Calculations on Ti3Nb2N5 (No. 71) with PBEsol yield a theoretical electronic band gap of 0.0 eV. With PBEsol, we obtain for the Si-XII(10-11) surface (19.8 Å film, hydrogen-capped) (remark: doubtful: the gap is so narrow that the bands may be crossed or inverted) a theoretical electronic band gap of 0.0 eV. Measurements on bulk Si (phase not stated) find a band gap of 1.12 eV (indirect, intrinsic).